[CCSD(T)//ωB97X-D3(BJ)] the gas-phase dissociative ionization e⁻ + MgClI → MgI + Cl⁺ + 2 e⁻ (remark: not checked against measurements): 0 K thermochemical threshold energy = 17.61 eV
[B2GP-PLYP-D3(BJ)//ωB97X-D3(BJ)] gas-phase dissociative ionization e⁻ + WO2(OMe) → WO2⁺ + OCH3 + 2 e⁻ (remark: not checked against measurements): 0 K thermochemical threshold energy = 13.56 eV